Computed values

We ran HSE06 ΔSCF on r2SCAN+rVV10 geometries on a surface Al atom (bonded to 3 O, and to C of the adsorbate; 0.5 Å above the adsorbate-free surface's top heavy atom) beside reacted ZrCp(NMe2)3 (split into C6H18N3Zr (on Al and O) and C5H5 (on Al)) on bare α-Al2O3 (0001) substrate (adsorbed at a surface density of 0.73 × 10¹⁴ per cm²) (remark: its lab check passed, but had no case like this; its calibration, in a metal, may not carry over; other products may be lower) and found that its core-level Al 2p3/2 binding energy (from the vacuum level of the adsorbate-free surface, calibrated to one measured line) is 77.35 eV.

We ran PBEsol ΔSCF on r2SCAN+rVV10 geometries on a surface Al atom (bonded to 3 N, and to Cl of the adsorbate; 0.1 Å above the adsorbate-free surface's top heavy atom) beside reacted MoO2Cl2 (split into ClMoO2 (on Al and N) and Cl (on Al)) on clean AlN(10-10) surface (adsorbed at a surface density of 1.08 × 10¹⁴ per cm²) (remark: its lab check passed, but had no case like this; its calibration, in a metal, may not carry over; other products may be lower) and found that its core-level Al 2p3/2 binding energy (from the vacuum level of the adsorbate-free surface, calibrated to one measured line) is 77.42 eV.

When a surface Al atom (bonded to 6 Ni and 2 Al, and to F and N of the adsorbate; 0.3 Å above the adsorbate-free surface's top heavy atom) beside reacted NF3 (split into N (on Al and Ni) and 3 × F (on Al)) on clean NiAl(110) surface (adsorbed at a surface density of 1.08 × 10¹⁴ per cm²) is calculated with r2SCAN ΔSCF on r2SCAN+rVV10 geometries (remark: its lab check passed, but had no case like this; its calibration, in a metal, may not carry over; other products may be lower), the core-level Al 2p3/2 binding energy (from the Fermi level, calibrated to one measured line) is 73.14 eV.